VTe$_2$ [R3m]; r2SCAN+rVV10+SOC; magnetic moment per atom 0.34 μB/atom
CoPt [Pmma]; HSE06 (remark: not the ground state); magnetic moment per atom 0.00 μB/atom; vs experiment: CoPt (tetragonal, P4/mmm): saturation moment per atom = 1.18 μB (low temperature)
Mo$_2$Co$_3$Ni [P$\bar{6}$m2]; r²SCAN; magnetic moment per atom 0.79 μB/atom
LaMnAs [P4/nmm]; r2SCAN+D3(BJ); magnetic moment per atom 1.04 μB/atom